At the r2SCAN level, Mn4NiCo3 [Im-3m, cubic] shows a volume of 12 Å³ per atom.
At the PBEsol level, NaAgZnSnS4 [I-4] shows a volume of 23 Å³ per atom.
According to HSE06, Ta2YLaO8 [P2, monoclinic] has a volume of 13 Å³ per atom.
According to r2SCAN, IrLaGe3 [I4mm, tetragonal] has a volume of 20 Å³ per atom.
At the PET-OMAD-S (machine-learned potential) level, ZnAgCuGeS4 [I-4, tetragonal] shows a volume of 19 Å³ per atom.
At the SevenNet-0 (machine-learned potential) level, Mn2MoO6 [P-31m, trigonal] shows a volume of 11 Å³ per atom.
At the r2SCAN+D3(BJ) level, CaBa2H6 [Fm-3m, cubic] shows a volume of 17 Å³ per atom.
According to optB88-vdW, NbSiSb [P4/nmm, tetragonal] has a volume of 19 Å³ per atom.
At the HSE06 level, Si4C3Ge [Pmm2] (+1% biaxial strain in the (001) plane) shows a volume of 12 Å³ per atom.
According to r2SCAN, rock salt MgSe has a volume of 20 Å³ per atom.
According to r2SCAN+rVV10+SOC, CaGa3Al [I4mm] has a volume of 20 Å³ per atom.
At the r2SCAN level, TiK2H5 [P4/mmm, tetragonal] shows a volume of 18 Å³ per atom.